tetragonal BiOS in I4/mmm, neutral Bi vacancy defect by r2SCAN+rVV10 -> total magnetic moment difference (cell with one vacancy minus perfect cell) 0.00 Bohr magnetons
hexagonal InN3Y4 in P6_3/mmc, neutral In vacancy defect by r2SCAN -> total magnetic moment difference (cell with one vacancy minus perfect cell) 0.00 Bohr magnetons